| compound | space group | method | result |
|---|---|---|---|
| Ga₇AuBa₂ | P4̄m2, No. 115 | r2SCAN | reflectance at a wavelength of 450 nm 56 %; reflectance at a wavelength of 550 nm 59 %; reflectance at a wavelength of 633 nm 59 %; reflectance at a wavelength of 650 nm 59 % |
| Ca₃K₂Si₃O₁₀ | P1̄, No. 2 | r2SCAN | electron effective mass me* at 9° to [110] 0.51 m0; electron effective mass me* at 27° to [11̄0] 0.52 m0; electron m* at 10° relative to the c axis 0.57 m0 |
| BiGaY₄ | C2/c, No. 15 | r2SCAN | magnetic moment per atom 0.5 μB/atom |
| C₁₂H₂₂IPSi | P2₁, No. 4 | r²SCAN+rVV10 | nearest-neighbour bond length d(C–H) 1.08 Å; minimum C–C interatomic distance 1.38 Å; nearest-neighbour bond length d(C–P) 1.78 Å; nearest-neighbour bond length d(Si–C) 1.87 Å; nearest-neighbour bond length d(H–I) 2.90 Å |
| MgAg2Zn3 | Fmmm | r2SCAN | real relative permittivity (n² − k²) at 633 nm -18; imaginary part of the relative permittivity at 633 nm 28 |
| VCeO₄Cl | C2/m, No. 12 | r2SCAN | electron effective mass along [010] 10 m0; electron m* at 10° relative to the c axis 30 m0 |
| Ni₁₂Y₂Si₇ | P6̄, No. 174 | r2SCAN | C11 256 GPa; C12 138 GPa; C13 141 GPa; C33 251 GPa; C44 90.1 GPa |
| Sc₂Y₅La₂ | P1̄, No. 2 | r2SCAN | G-modulus 20.3 GPa; elastic modulus (E) 51.1 GPa; Poisson ratio 0.26; density 4.61 g/cm3; hydrostatic bulk modulus 34.7 GPa; universal anisotropic index 1.8 |
| C8H5N4NaO4 | P-1 | r²SCAN+rVV10 | ratio of bulk modulus to shear modulus 2.28; longitudinal acoustic velocity 4.22 km s⁻¹; transverse sound velocity 2.22 km s⁻¹; average elastic wave velocity vm 2.48 km s⁻¹; Debye characteristic temperature 331 K; minimum lattice thermal conductivity 0.96 W m⁻¹ K⁻¹ |
| Au₂CuF₁₂ | C2/c, No. 15 | r2SCAN | magnetic polarization J 0.061 T |
| Sn₂Sr₃S₇ | Pbam, No. 55 | r2SCAN | volume per atom 25 Å3/atom |
| Pd₃CrLa₂As₄ | P4̄m2, No. 115 | r2SCAN | formation energy from the elements -1.0 eV per atom |